Calculations on one impact of a neutral 5 eV F atom on Br-terminated Si(100)-(2×1) (one Br per dimer atom) (incident along the normal, on a line that passes 0.93 Å from Br 2.1 Å above the top and 0.70 Å from Si at the top, slab at 0 K, at the moment of the greatest force on the projectile) with DFT (r2SCAN) (remark: not checked against measurements; one trajectory, not a mean) yield a potential energy relative to the slab at rest and the projectile at infinity of 2.39 eV. Calculations on one impact of a neutral 25 eV Ar atom on initially bare TiN(100), after 5.6 exchanges per nm² of N for O (incident along the normal, aimed at a point 0.1 Å from the highest Ti atom, on a line that passes 0.10 Å from Ti 0.2 Å below the top and 1.94 Å from N at the top, slab at 0 K, at the moment of the greatest force on the projectile) with PBEsol on r²SCAN geometries (remark: not checked against measurements; one trajectory, not a mean) yield a potential energy relative to the slab at rest and the projectile at infinity of 14.67 eV. With r²SCAN+rVV10 on r²SCAN geometries, we obtain for one impact of a neutral 25 eV H atom on clean Ru(0001) surface (incident along the normal, on a line that passes 0.77 Å from Ru at the top and 1.30 Å from Ru 2.0 Å below the top, slab at 0 K, at the moment of the greatest force on the projectile) (remark: not checked against measurements; one trajectory, not a mean; leaves out the loss to the electrons, which may be larger) a potential energy relative to the slab at rest and the projectile at infinity of 18.37 eV. Calculations on one impact of a neutral 50 eV Ar atom on rearranged form of bare β-Si3N4(0001) (incident at 30° from the normal, on a line that passes 0.99 Å from N 1.7 Å below the top and 1.98 Å from Si 1.9 Å below the top, slab at 0 K, at the moment of the greatest force on the projectile) with DFT (r2SCAN) (remark: not checked against measurements; one trajectory, not a mean) yield a potential energy relative to the slab at rest and the projectile at infinity of 21.68 eV. With r²SCAN+rVV10 on r²SCAN geometries, we obtain for one impact of a neutral 25 eV Ar atom on fluorinated monoclinic HfO2 (-111) with 18.3 fluorine atoms per square nanometre, after 4.6 replacements per square nanometre of an O atom by 2 fluorine atoms (incident along the normal, on a line that passes 0.85 Å from F 2.1 Å below the top and 1.61 Å from Hf 2.9 Å below the top, slab at 0 K, at the moment of the greatest force on the projectile) (remark: not checked against measurements; one trajectory, not a mean) a potential energy relative to the slab at rest and the projectile at infinity of 7.03 eV. With r²SCAN+rVV10 on r²SCAN geometries, we obtain for one impact of a neutral 25 eV Ar atom on W(110) with 7.1 nm⁻² of Cl added to the clean surface (incident along the normal, on a line that passes 1.48 Å from Cl 1.9 Å above the top and 0.57 Å from W at the top, slab at 0 K, at the moment of the greatest force on the projectile) (remark: not checked against measurements; one trajectory, not a mean) a potential energy relative to the slab at rest and the projectile at infinity of 11.93 eV.